First-principles data

amorphous SiO2 with 4.1 OH/nm², (1-ethyl-1,4-cyclohexadiene)(ethylbenzene)ruthenium adsorbed on a full inhibitor layer of butylphosphonic acid (bound by BuPO3H2 + OH* → PC4H10O3* + H2O; 3.4 per nm²), A = 1.45 nm² per cell / transition-state theory on r2SCAN+rVV10 (remark: not checked against measurements; one patch of a glass that a learned potential made; the slab has a lower form; with estimated vibrations) / k_B T² d ln k_des/dT for molecular desorption at 250 °C 0.72 eV / log10 A (s⁻¹), molecular desorption, 250 °C 19.1 / common logarithm of k_des in s⁻¹ for the molecularly adsorbed species leaving intact at 150 °C 10.4 / common logarithm of k_des in s⁻¹ for the molecularly adsorbed species leaving intact at 250 °C 12.1